First-principles data

| Compound | Case | Functional | Remark | Position of the +4/+3 level above the valence-band top of orthorhombic Hf0.5Zr0.5O2 [eV] | Position of the +3/+2 level above the valence-band top of orthorhombic Hf0.5Zr0.5O2 [eV] |
|---|---|---|---|---|---|
| O vacancy with added 2 H near the interface of orthorhombic Hf0.5Zr0.5O2(100) on amorphous SiO2 | 0.7 Å into the orthorhombic Hf0.5Zr0.5O2 from interface 1 | HSE06 | one site in one model; a metastable level; the passivant doesn't stay bonded at the defect; its depth differs with its charge; this method missed its lab check | 3.73 | 1.57 |